Calculated properties

## strontium manganese vanadium oxide Sr$_2$MnV$_2$O$_9$ (P2$_1$)
PBE+U results
lattice constant a: 8.297 Å
lattice constant b: 5.857 Å
lattice constant c: 9.073 Å
β of the conventional cell: 114.5 °

## InGa2N3 (I-4m2), +2% biaxial strain in the (001) plane
PW91 results
theoretical smallest direct gap: 0.693 eV

## ScInAl2N4 (Pm), +3.6% uniaxial strain along [010]
SCAN results
theoretical smallest direct gap: 2.537 eV

## low-temperature lithium arsenate, (001) biaxial strain, ε = +1%
r²SCAN+D4 results
mean electron mass: 0.59 electron masses